Calculated properties

When ZrSiC2 (P3m1, No. 156) is calculated with DFT-PBEsol (remark: doubtful), the effective mass of electrons is 0.24 mₑ.
We ran DFT-PBEsol on ordered PtI1.25Br0.75 (P1, No. 1) and found that its effective mass of electrons is 0.51 mₑ.
When GaBa2SbO6 (Fm-3m, No. 225) is calculated with DFT (LDA), the effective mass of electrons is 0.15 mₑ.
When KNa2VO8 (I-42m) is calculated with LDA+U, the effective mass of electrons is 2.01 mₑ.
We ran DFT-PBEsol on AlAuScLi (F-43m, No. 216) and found that its effective mass of electrons is 0.82 mₑ.
When ordered Ga0.2Sc0.4Al0.4N (C2, No. 5) is calculated with optPBE-vdW, the effective mass of electrons is 1.28 mₑ.
We ran DFT-r2SCAN on Mg2HgZn5S8 (P3m1) and found that its effective mass of electrons is 0.26 mₑ.
We ran DFT-HSE06 on ZnHfN2 (R-3m) and found that its effective mass of electrons is 0.51 mₑ.
We ran TM on InScS2 (R-3m, No. 166) and found that its effective mass of electrons is 0.81 mₑ.
When AlBNAs (R3m, No. 160) is calculated with DFT-r2SCAN, the effective mass of electrons is 0.35 mₑ.
When AgAlC4P2N2 (Cmm2) is calculated with DFT-r2SCAN (remark: doubtful), the effective mass of electrons is 1.84 mₑ.
When Pb3GeS4 (Amm2, No. 38) is calculated with DFT-PBEsol, the effective mass of electrons is 0.23 mₑ.
We ran DFT-PBEsol on Gd6TeO12 (R-3, No. 148) and found that its effective mass of electrons is 1.09 mₑ.
When ScAsSe3 (P21/m, No. 11) is calculated with DFT-r2SCAN (remark: doubtful), the effective mass of electrons is 0.20 mₑ.
When TlRbO (R3m, No. 160) is calculated with DFT-HSE06, the effective mass of electrons is 0.29 mₑ.
We ran DFT-r2SCAN on Cs3At2IBr3Cl3 (Cm, No. 8) and found that its effective mass of electrons is 1.04 mₑ.
When LiIn3As2Te2 (P-4m2) is calculated with TASK, the effective mass of electrons is 0.12 mₑ.
When AgAuAl2O4 (P-3m1) (2 + 2 superlattice) is calculated with SCAN+rVV10, the effective mass of electrons is 0.66 mₑ.
We ran SG4 on TlGa4AlP6 (P3m1) (remark: doubtful) and found that its effective mass of electrons is 0.26 mₑ.
We ran r2SCAN+D3(BJ) on ordered Cs0.5K0.5BiO2 (C2, No. 5) and found that its effective mass of electrons is 0.80 mₑ.
When ordered Cs0.5Na0.5GeH3 (Pm, No. 6) is calculated with DFT-r2SCAN, the effective mass of electrons is 0.53 mₑ.
We ran DFT (LDA) on AsSeCl (P21/m) and found that its effective mass of electrons is 0.26 mₑ.
We ran BEEF-vdW on GaSBr (C2/m, No. 12) (remark: doubtful) and found that its effective mass of electrons is 0.59 mₑ.
When AgCu2Lu3O6 (C2/m, No. 12) is calculated with r2SCAN+rVV10, the effective mass of electrons is 0.63 mₑ.
When MgSrAsH (P3m1, No. 156) is calculated with MGGAC, the effective mass of electrons is 0.39 mₑ.
When BiIrTi (F-43m, No. 216) is calculated with AM05, the effective mass of electrons is 0.16 mₑ.
When RbAu3Te2 (P-3m1) is calculated with DFT-r2SCAN, the effective mass of electrons is 0.71 mₑ.
When LaGeTaO6 (P-31c, No. 163) is calculated with r2SCAN+D3(BJ)-ATM, the effective mass of electrons is 1.10 mₑ.
We ran mBEEF on InAlPSb (P2221) and found that its effective mass of electrons is 0.13 mₑ.
When AlAsO4 (F-43m) is calculated with OFR2, the effective mass of electrons is 0.50 mₑ.
We ran DFT-r2SCAN on In2ScYN4 (R-3m, No. 166) (remark: doubtful) and found that its effective mass of electrons is 0.22 mₑ.
We ran DFT-PBEsol on YZrTaO6 (P42nm) and found that its effective mass of electrons is 1.51 mₑ.